{"formula": "AlB2-type NbB2", "xc": "r²SCAN + Boltzmann transport", "remark": "this method missed its lab check", "electron mean free path in the a direction at 295 K, as the ρλ product over the electron-phonon resistivity [nm]": 6.22, "c-axis electron mean free path at 295 K, ρλ/ρph [nm]": 6.05, "current-weighted electron mean free path along the a axis at 295 K [nm]": 6.84, "electron mean free path along [001], weighted by contribution to the current, at 295 K [nm]": 6.71}